Calculated properties

Within r2SCAN, barium hydride (BaH2) in No. 194 is found to have a density-of-states mass of conduction electrons of 1.1 mₑ, an electron effective density of states (Nc) at room temperature of 3.1e+19 per cm³, an energy separation between the two lowest conduction bands of 0.00 eV, a m_h* of 0.42 mₑ, a m_dh* of 0.79 mₑ and an effective density of states for holes at room temperature of 1.8e+19 per cm³.

Ba2O6PbYb in No. 2 was studied in r2SCAN, where its density-of-states mass of conduction electrons equals 2.7 mₑ, its electron effective density of states (Nc) at room temperature equals 1.1e+20 per cm³, its energy offset of the next same-spin conduction band equals 0.16 eV, its m_h* equals 3.1 mₑ, its m_dh* equals 3.5 mₑ and its effective density of states for holes at room temperature equals 1.6e+20 per cm³.

Within r2SCAN, AlCsF6Tl2 in No. 166 is found to have a density-of-states mass of conduction electrons of 1.4 mₑ, an electron effective density of states (Nc) at room temperature of 4e+19 per cm³, an energy separation between the two lowest conduction bands of 0.65 eV, a m_h* of 1.9 mₑ, a m_dh* of 11 mₑ and an effective density of states for holes at room temperature of 8.9e+20 per cm³.

Ca2CrO7V in No. 8 was studied in r²SCAN+U, where its density-of-states mass of conduction electrons equals 4.7 mₑ, its electron effective density of states (Nc) at room temperature equals 2.5e+20 per cm³, its energy offset of the next same-spin conduction band equals 1.15 eV, its E_CBM(opposite spin) − E_CBM equals 0.74 eV, its m_h* equals 4.1 mₑ and its m_dh* equals 2.3 mₑ.

Cl4In2NaTl in No. 10 was studied in r²SCAN+rVV10, where its density-of-states mass of conduction electrons equals 0.51 mₑ, its electron effective density of states (Nc) at room temperature equals 9.1e+18 per cm³, its energy separation between the two lowest conduction bands equals 0.14 eV, its m_h* equals 0.40 mₑ, its m_dh* equals 0.42 mₑ and its effective density of states for holes at room temperature equals 6.7e+18 per cm³.

Ge4N6Sr11 in No. 125 was studied in r2SCAN, where its density-of-states mass of conduction electrons equals 4.5 mₑ, its electron effective density of states (Nc) at room temperature equals 2.4e+20 per cm³, its energy separation between the two lowest conduction bands equals 0.00 eV, its m_h* equals 0.88 mₑ, its m_dh* equals 1.9 mₑ and its effective density of states for holes at room temperature equals 6.4e+19 per cm³.

InGaSe3 in Cc was studied in r²SCAN+rVV10, where its density-of-states mass of conduction electrons equals 0.16 mₑ, its electron effective density of states (Nc) at room temperature equals 1.6e+18 per cm³, its energy separation between the two lowest conduction bands equals 0.70 eV, its m_h* equals 0.62 mₑ, its m_dh* equals 0.99 mₑ and its effective density of states for holes at room temperature equals 2.5e+19 per cm³.

2H-LiTaS2 in P63/mmc was studied in r2SCAN, where its density-of-states mass of conduction electrons equals 1.8 mₑ, its electron effective density of states (Nc) at room temperature equals 5.9e+19 per cm³, its energy separation between the two lowest conduction bands equals 0.55 eV, its m_h* equals 0.57 mₑ, its m_dh* equals 0.57 mₑ and its effective density of states for holes at room temperature equals 1.1e+19 per cm³.

Within r²SCAN+U, Cl18K2MnNb6 in No. 148 is found to have a density-of-states mass of conduction electrons of 16 mₑ, an electron effective density of states (Nc) at room temperature of 1.5e+21 per cm³, an energy offset of the next same-spin conduction band of 0.01 eV, an E_CBM(opposite spin) − E_CBM of 0.00 eV, a m_h* of 9.3 mₑ and a m_dh* of 5.5 mₑ.

Within r2SCAN, Ag2BiLaS4 in No. 10 is found to have a density-of-states mass of conduction electrons of 0.43 mₑ, an electron effective density of states (Nc) at room temperature of 7e+18 per cm³, an energy separation between the two lowest conduction bands of 1.38 eV, a m_h* of 0.35 mₑ, a m_dh* of 0.72 mₑ and an effective density of states for holes at room temperature of 1.5e+19 per cm³.

FeMg14O16V in No. 123 was studied in r²SCAN+U, where its density-of-states mass of conduction electrons equals 27 mₑ, its electron effective density of states (Nc) at room temperature equals 3.6e+21 per cm³, its energy offset of the next same-spin conduction band equals 0.00 eV, its m_dh* equals 27 mₑ, its effective density of states for holes at room temperature equals 3.6e+21 per cm³ and its E(VB) − E(VB−1) in the spin channel of the valence-band maximum equals 0.00 eV.

AlCrO6Ta in No. 102 was studied in r²SCAN+U, where its density-of-states mass of conduction electrons equals 7.0 mₑ, its electron effective density of states (Nc) at room temperature equals 4.7e+20 per cm³, its energy offset of the next same-spin conduction band equals 0.00 eV, its E_CBM(opposite spin) − E_CBM equals 1.77 eV, its m_h* equals 2.1 mₑ and its m_dh* equals 1.7 mₑ.

Within r2SCAN, AgNbO6U in No. 163 is found to have a density-of-states mass of conduction electrons of 16 mₑ, an electron effective density of states (Nc) at room temperature of 1.6e+21 per cm³, an energy separation between the two lowest conduction bands of 0.00 eV, a m_h* of 2.5 mₑ, a m_dh* of 4.8 mₑ and an effective density of states for holes at room temperature of 2.7e+20 per cm³.

Within r2SCAN, AgBi3O2(PO4)2 in P1 is found to have a density-of-states mass of conduction electrons of 2.6 mₑ, an electron effective density of states (Nc) at room temperature of 1.1e+20 per cm³, an energy separation between the two lowest conduction bands of 0.57 eV, a m_h* of 2.8 mₑ, a m_dh* of 4.0 mₑ and an effective density of states for holes at room temperature of 2e+20 per cm³.

O13P3W2 in No. 2 was studied in r²SCAN+U, where its density-of-states mass of conduction electrons equals 13 mₑ, its electron effective density of states (Nc) at room temperature equals 1.2e+21 per cm³, its energy offset of the next same-spin conduction band equals 0.08 eV, its E_CBM(opposite spin) − E_CBM equals 0.01 eV, its m_h* equals 8.1 mₑ and its m_dh* equals 6.3 mₑ.

Within r²SCAN+rVV10, C10H6Cu3N16O4 in P21/c is found to have a density-of-states mass of conduction electrons of 15 mₑ, an electron effective density of states (Nc) at room temperature of 1.5e+21 per cm³, an energy offset of the next same-spin conduction band of 0.00 eV, a m_h* of 21 mₑ, a m_dh* of 13 mₑ and an effective density of states for holes at room temperature of 1.2e+21 per cm³.

Within r²SCAN+U, Cr3CsO8 in No. 62 is found to have a density-of-states mass of conduction electrons of 7.5 mₑ, an electron effective density of states (Nc) at room temperature of 5.1e+20 per cm³, an energy offset of the next same-spin conduction band of 0.00 eV, a m_h* of 29 mₑ, a m_dh* of 17 mₑ and an effective density of states for holes at room temperature of 1.8e+21 per cm³.

C32H28CuN4O8 in No. 2 was studied in r²SCAN+rVV10, where its density-of-states mass of conduction electrons equals 4.6 mₑ, its electron effective density of states (Nc) at room temperature equals 2.5e+20 per cm³, its energy offset of the next same-spin conduction band equals 0.10 eV, its E_CBM(opposite spin) − E_CBM equals 0.02 eV, its m_dh* equals 14 mₑ and its effective density of states for holes at room temperature equals 1.3e+21 per cm³.

Within r²SCAN+U, Na2AgMnCl5 in Cmc21 is found to have a density-of-states mass of conduction electrons of 0.45 mₑ, an electron effective density of states (Nc) at room temperature of 7.7e+18 per cm³, an energy offset of the next same-spin conduction band of 0.55 eV, a m_h* of 5.5 mₑ, a m_dh* of 6.6 mₑ and an effective density of states for holes at room temperature of 4.3e+20 per cm³.

C13H8Cl2N6O2 in No. 2 was studied in r²SCAN+rVV10, where its density-of-states mass of conduction electrons equals 7.3 mₑ, its electron effective density of states (Nc) at room temperature equals 5e+20 per cm³, its energy separation between the two lowest conduction bands equals 0.03 eV, its m_h* equals 27 mₑ, its m_dh* equals 12 mₑ and its effective density of states for holes at room temperature equals 1.1e+21 per cm³.

Within r2SCAN, F7PrPt in No. 14 is found to have a density-of-states mass of conduction electrons of 10 mₑ, an electron effective density of states (Nc) at room temperature of 7.9e+20 per cm³, an energy separation between the two lowest conduction bands of 0.00 eV, a m_h* of 9.2 mₑ, a m_dh* of 16 mₑ and an effective density of states for holes at room temperature of 1.6e+21 per cm³.

O6RbScTi2 in No. 15 was studied in r2SCAN, where its density-of-states mass of conduction electrons equals 3.1 mₑ, its electron effective density of states (Nc) at room temperature equals 1.4e+20 per cm³, its energy separation between the two lowest conduction bands equals 0.50 eV, its m_h* equals 5.0 mₑ, its m_dh* equals 6.6 mₑ and its effective density of states for holes at room temperature equals 4.3e+20 per cm³.

Within r²SCAN+U+rVV10, CoH10O16P4 in No. 2 is found to have a density-of-states mass of conduction electrons of 19 mₑ, an electron effective density of states (Nc) at room temperature of 2e+21 per cm³, an energy offset of the next same-spin conduction band of 0.99 eV, an E_CBM(opposite spin) − E_CBM of 1.42 eV, a m_h* of 44 mₑ and a m_dh* of 11 mₑ.

C9H18CoN3OS2 in No. 2 was studied in r²SCAN+rVV10, where its density-of-states mass of conduction electrons equals 12 mₑ, its electron effective density of states (Nc) at room temperature equals 1e+21 per cm³, its energy separation between the two lowest conduction bands equals 0.02 eV, its m_h* equals 31 mₑ, its m_dh* equals 13 mₑ and its effective density of states for holes at room temperature equals 1.2e+21 per cm³.